When La2Mg3O6 (#160) is calculated with r2SCAN, the enthalpy of formation is -2.99 eV/atom.
We ran RPA@r2SCAN on LaYTa2O8 (P2) and found that its enthalpy of formation is -3.48 eV/atom.
When Ba3Zn2Pb2Si2 (Cm) is calculated with BEEF-vdW, the enthalpy of formation is -0.35 eV/atom.
When Ba2CaTcO6 (I4/m) is calculated with PBEsol, the enthalpy of formation is -2.52 eV/atom.